Calculated properties

## MoNbN2 (P-6m2), ε_[0001] = +0.8%, uniaxial
PET-OMat-S (machine-learned potential) results
energy relative to the unstrained structure: 0.794 meV/atom
applied uniaxial stress (σ > 0 for tension): 3.056 GPa

## MgCoO2 (Cm), ε_biax = -0.5% in the (100) plane
rigid-ion Morse (force field) results
energy relative to the unstrained structure: 0.214 meV/atom
average in-plane stress (σxx + σyy)/2 (tensile > 0): -0.569 GPa

## ordered Zr0.5Ti0.5O2 (Cm), ε_biax = +2% in the (001) plane
PET-OMat-S+D3(BJ) (machine-learned potential) results
remark: doubtful
energy relative to the unstrained structure: 7.011 meV/atom
average in-plane stress (σxx + σyy)/2 (tensile > 0): 4.171 GPa

## Cu2Al3 (P-3m1), ε_biax = +0.8% in the (0001) plane
PET-OMat-S (machine-learned potential) results
energy relative to the unstrained structure: 1.315 meV/atom
average in-plane stress (σxx + σyy)/2 (tensile > 0): 1.693 GPa

## ordered Sn0.3Ge0.3Si0.4 (Imm2), ε_biax = +1.5% in the (001) plane, all other strains zero
MACE-MPA-0 (machine-learned potential) results
energy relative to the unstrained structure: 4.387 meV/atom
average in-plane stress (σxx + σyy)/2 (tensile > 0): 1.771 GPa

## PtNiAl3 (P3m1), ε_biax = -1.5% in the (11-20) plane, all other strains zero
PET-OMat-S (machine-learned potential) results
energy relative to the unstrained structure: 7.524 meV/atom
average in-plane stress (σxx + σyy)/2 (tensile > 0): -5.522 GPa

## In5N2P2As (I-4m2), ε_biax = -1% in the (001) plane
PET-OMAD-S (machine-learned potential) results
energy relative to the unstrained structure: 1.383 meV/atom
average in-plane stress (σxx + σyy)/2 (tensile > 0): -1.046 GPa

## Co4SiGe3 (R3), +1% biaxial strain in the (0001) plane
PET-OMat-S (machine-learned potential) results
energy relative to the unstrained structure: 2.351 meV/atom
average in-plane stress (σxx + σyy)/2 (tensile > 0): 3.090 GPa

## AlSc4N5 (R-3m), -1% biaxial strain in the (0001) plane
PET-OMat-S (machine-learned potential) results
energy relative to the unstrained structure: 3.288 meV/atom
average in-plane stress (σxx + σyy)/2 (tensile > 0): -4.907 GPa

## Sc2Au2O3Se3 (C2), ε_[100] = +0.5%, uniaxial
PET-OMAD-S+D3(BJ) (machine-learned potential) results
energy relative to the unstrained structure: 0.208 meV/atom
applied uniaxial stress (σ > 0 for tension): 0.804 GPa

## rhombohedral LaAlO3 (R-3c), ε_biax = +2% in the (11-20) plane
PET-OMat-S (machine-learned potential) results
energy relative to the unstrained structure: 9.440 meV/atom
average in-plane stress (σxx + σyy)/2 (tensile > 0): 6.891 GPa

## ordered GeS0.25Se0.75 (Pm), ε_[100] = +3.6%, uniaxial
DFT (r2SCAN) results
remark: doubtful: it includes the strain energy of another functional's geometry
energy relative to the unstrained structure: -1.653 meV/atom

## WMo3Se3S3Te2 (Pm), ε_biax = +4.5% in the (001) plane, all other strains zero
MACE-MPA-0+D3(BJ) (machine-learned potential) results
energy relative to the unstrained structure: 49.66 meV/atom
average in-plane stress (σxx + σyy)/2 (tensile > 0): 7.871 GPa

## sulphotsumoite (Bi3Te2S), ε_biax = -2.4% in the (0001) plane
r2SCAN+D3(BJ) results
energy relative to the unstrained structure: 8.638 meV/atom
average in-plane stress (σxx + σyy)/2 (tensile > 0): -1.808 GPa

## cubic HfV2O7 (Pa-3), ε_biax = +1.6% in the (111) plane
DFT (PBEsol) results
energy relative to the unstrained structure: 3.225 meV/atom
average in-plane stress (σxx + σyy)/2 (tensile > 0): 2.083 GPa

## TaTiN2 (P4/mmm), ε_biax = +2.4% in the (001) plane, all other strains zero
CHGNet 0.3.0 (machine-learned potential) results
energy relative to the unstrained structure: 17.87 meV/atom
average in-plane stress (σxx + σyy)/2 (tensile > 0): 11.62 GPa

## SnGe3Se2Te2 (Pm), ε_biax = -3% in the (001) plane, all other strains zero
rev-vdW-DF2 results
energy relative to the unstrained structure: 18.20 meV/atom
average in-plane stress (σxx + σyy)/2 (tensile > 0): -3.880 GPa

## Fe2PtNi9 (P4/mmm), +4.5% biaxial strain in the (100) plane, other dimensions held
MACE-MPA-0 (machine-learned potential) results
energy relative to the unstrained structure: 58.39 meV/atom
average in-plane stress (σxx + σyy)/2 (tensile > 0): 15.97 GPa

## zinc-blende SiGe (F-43m), -2.25% biaxial strain in the (001) plane
WC results
energy relative to the unstrained structure: 10.69 meV/atom
average in-plane stress (σxx + σyy)/2 (tensile > 0): -3.692 GPa

## 2H-SnS2 (P-3m1), ε_biax = -2.4% in the (0001) plane, all other strains zero
PET-OMat-S+D3(BJ) (machine-learned potential) results
energy relative to the unstrained structure: 14.99 meV/atom
average in-plane stress (σxx + σyy)/2 (tensile > 0): -4.589 GPa

## BaSrHf2O6 (P4/mmm), -2% uniaxial strain along [010]
DFT (PBE) results
energy relative to the unstrained structure: 4.572 meV/atom
applied uniaxial stress (σ > 0 for tension): -4.914 GPa

## TiSSe, sheet, +2.4% in-plane uniaxial strain perpendicular to the shortest lattice vector, other dimensions fixed
DFT (r2SCAN) results
energy relative to the unstrained structure: 4.280 meV/atom
in-plane uniaxial stress (+ tensile, − compressive): 1.765 N/m

## Ta3VN4O4 (Cm), ε_[010] = +3%, uniaxial
DFT (r2SCAN) results
energy relative to the unstrained structure: 9.858 meV/atom
applied uniaxial stress (σ > 0 for tension): 8.382 GPa

## Pb3SnTi2O9 (P4mm), -1.5% biaxial strain in the (001) plane, other dimensions held
DFT (PBEsol) results
energy relative to the unstrained structure: 7.445 meV/atom
average in-plane stress (σxx + σyy)/2 (tensile > 0): -5.924 GPa

## Y3Sc2AlN6 (Cm), ε_biax = +1.6% in the (100) plane, all other strains zero
DFT (PBEsol) results
energy relative to the unstrained structure: 8.569 meV/atom
average in-plane stress (σxx + σyy)/2 (tensile > 0): 6.809 GPa

## CaCl2, sheet, in-plane uniaxial ε = -1.5%, ⊥ shortest lattice translation
SevenNet-l3i5 (machine-learned potential) results
energy relative to the unstrained structure: 0.834 meV/atom
in-plane uniaxial stress (+ tensile, − compressive): -0.367 N/m

## K2Li3GaO4 (P21/c), +1.6% biaxial strain in the (001) plane
PET-OMat-S+D3(BJ) (machine-learned potential) results
energy relative to the unstrained structure: 2.227 meV/atom
average in-plane stress (σxx + σyy)/2 (tensile > 0): 1.768 GPa

## Na5LiS6 (Amm2), ε_biax = -0.75% in the (001) plane
PET-OMat-S (machine-learned potential) results
energy relative to the unstrained structure: 0.382 meV/atom
average in-plane stress (σxx + σyy)/2 (tensile > 0): -0.380 GPa

## In4PAsSb2 (R3m), +2% biaxial strain in the (0001) plane, other dimensions held
DFT (PBE) results
energy relative to the unstrained structure: 7.841 meV/atom
average in-plane stress (σxx + σyy)/2 (tensile > 0): 1.843 GPa

## Al2PSb (R3m), +3.6% shear strain between [1-100] and [11-20]
DFT (PBEsol) results
energy relative to the unstrained structure: 3.826 meV/atom
τ_shear: 1.388 GPa

## A15 Ta3Au (Pm-3n), ε_biax = +0.75% in the (001) plane
PET-OMat-S (machine-learned potential) results
energy relative to the unstrained structure: 2.213 meV/atom
average in-plane stress (σxx + σyy)/2 (tensile > 0): 2.566 GPa

## Zr2FeBiTe2 (P-4m2), +3% biaxial strain in the (001) plane, other dimensions held
DFT (PBEsol) results
remark: doubtful
energy relative to the unstrained structure: 23.99 meV/atom